Computed values

iron cluster containing 6 atoms, supported on ruthenium(0001), most stable structure located, not reacted with the substrate / r²SCAN+rVV10 (remark: this method missed its lab check; the program warned about an electronic state; its magnetic state differs between methods) / reaction energy for cluster(N) → cluster(N−1) + isolated adatom, all adsorbed 0.30 eV
Si dangling bond backed by two O and one Si near the SiO₂/Si(001) interface (model 2), 0.9 Å into the amorphous SiO2 from interface 1, total charge 0, reaction: Si• + H2 → Si-H + H / r²SCAN (remark: one path at one site in one model; the end is hardly a minimum; the same calculation in HSE06 missed its lab check) / EFS − E(DB⁰) − E(H₂, gas) 0.84 eV
anatase-type TiO₂ with Ti-site co-doping by 2 La and 1 W per 8 formula units, minimum-energy configuration among those examined, symmetry P1, at zero applied stress / r²SCAN+rVV10 (remark: not checked against measurements; the anatase cell is probably only metastable; the anatase cell is partly reconstructed) / max. O displacement from ideal site 1.34 angstrom
clean (110) surface of tungsten, reaction [C3H7O]* + HfCl4 → Cl* + [C3H7O]HfCl3 at a full inhibitor layer of isopropanol (bound by iPrOH → C3H7O* + ½ H2; 4.0 per nm²), supercell area 1.48 nm², p_gas = 10 Pa / transition-state theory on optB88-vdW//r²SCAN+rVV10 (remark: not checked against measurements; a higher saddle may lie on the way; an unconfirmed saddle; the separated products may be too high; with estimated vibrations) / log10 of the site-normalized net reaction rate in s⁻¹ at 150 °C, with competing channels neglected -11.1 / log10 of the site-normalized net reaction rate in s⁻¹ at 250 °C, with competing channels neglected -9.2 / log10 of the site-normalized net reaction rate in s⁻¹ at 350 °C, with competing channels neglected -7.8
SiC (#216), tensile axis ∥ [110], all other σij = 0 / GGA-PBEsol (remark: not checked against measurements) / engineering tensile strain at peak stress 30 %
reaction MoO2(acac)2(g) + 2 SiH4(g) → Mo(s) + 2 Hacac(g) + 2 SiO(g) + 3 H2(g), Hacac: acetylacetone (enol), acac: acetylacetonate / rev-vdW-DF2 (remark: this method missed its lab check, putting depositions too far uphill) / electronic contribution to the reaction energy 2.94 eV / free energy change of the reaction at 200 °C, 1 bar of each gas 0.15 eV / free energy change of the reaction at 300 °C, 1 bar of each gas -0.41 eV / free energy change of the reaction at 400 °C, 1 bar of each gas -0.97 eV
polar Pca2₁ orthorhombic ZrO₂, (011) film, -2% epitaxial strain / r²SCAN+rVV10 / mean Born dynamical charge of Zr 5.38 e / mean Born dynamical charge of O -2.69 e
bare m-HfO₂(001) surface, surface Hf atom (bonded to 5 O, and to 2 F of the adsorbate; 1.2 Å below the adsorbate-free surface's top heavy atom) beside reacted WF6 (split into F5OW (with O from the slab, on Hf) and F (on Hf)), adsorption density 0.95 nm⁻² / r²SCAN on r²SCAN+rVV10 geometries (remark: the surface is metastable, as it has a lower form; other products may be lower) / Q_Bader of Hf (ground state) 2.67 e / Hf Bader charge (core-hole state, incl. hole charge) 2.83 e
rutile-structured TiO₂ with 1 yttrium substituted for titanium and 1 interstitially incorporated hydrogen per 8 formula units, minimum-energy configuration among those examined, no residual stress, sp. gr. P1, rutile parent-cell axes (a ≤ b) / GGA-PBEsol (remark: not checked against measurements; undoped rutile TiO2 comes out much too soft; includes local shifts around the defects) / average polar displacement of Ti along a 0.083 angstrom / b component of the average Ti polar displacement 0.053 angstrom / c component of the average Ti polar displacement 0.014 angstrom
missing oxygen atom in an amorphous InGaZnO₄ network quenched at 270 K/ps, independent structural model 3 with 168 atoms / DD-PBE0 (remark: a learned potential made the glass; not checked against measurements) / defect level +2/0 below EC (positive = below the CBM), with each charge state at its minimum-energy site 0.56 eV
amorphous InGaO_x (In/Ga = 3/1), In atom (bonded to 5 O; to 6 O without the defect; 2.57 Å from the defect) at an O vacancy (charge +2; the missing O was bonded to 4 In; nearest metals In at 2.4 Å, In at 2.5 Å, In at 2.6 Å, In at 3.1 Å and In at 3.2 Å) / r²SCAN (remark: such values missed their lab check, which had only other elements; a learned potential made the glass; includes a lasting rearrangement of the glass) / ¹¹⁵In quadrupolar coupling constant C_Q -198 MHz / electric field gradient asymmetry parameter 0.65
disordered RuO₂/Ru(0001) with 3.8 OH nm⁻², a stand-in for ruthenium's native oxide, pyridine adsorbed, 1.57 nm² surface unit cell / optB88-vdW//r²SCAN+rVV10 (remark: not checked against measurements; includes a rearrangement of the surface; its electronic state is in doubt; one patch of a glass that a learned potential made) / energy change on adsorption of the intact molecule (negative if bound) -1.50 eV
Sc-doped wurtzite AlN with Sc on 8.33% of cation sites, biaxially strained (+3%) (0001) film, single Al₄₄Sc₄N₄₈ SQS, coherent polarization reversal through the layered hexagonal phase / r²SCAN / ferroelectric polarization Ps along c, half of the total reversal 2P_s 114.1 μC cm⁻²
S occupying Sc sites at the coincidence-lattice interface of Al₃Sc(111) against N-terminated TaN(0001) (WC structure), 1 solute per 0.87 nm², 1:4 surface unit cell match, twist angle 0°, TaN strain -1.6% and -1.6% / GGA-PBEsol (remark: not checked against measurements; an idealized interface, with no sites tried inside the TaN) / solute binding energy at the most stable site relative to a substitutional site in bulk Al₃Sc, negative if bound -0.91 eV
gaseous PtCl, name: platinum monochloride / ωB97M-V without VV10//ωB97X-D3(BJ) / permanent dipole moment (PDM) 3.92 D
Si (#227), hydrogen interstitial at the 30° Shockley partial, Burgers vector 1/6⟨112⟩, line along ⟨110⟩, glide plane (111), core structure: glide set, with its core atoms paired along the line, one defect per 15.4 Å of line / r²SCAN / nearest-neighbor distance of H at the dislocation core, charge state +1 1.67 angstrom / Löwdin charge on H at the dislocation core in charge state +1 -0.10 e / distance of the lowest-energy site from the dislocation core centre, charge state +1 0.8 angstrom / percentage excess in Voronoi volume, in the pristine core, at its preferred site in charge state +1 0.3 %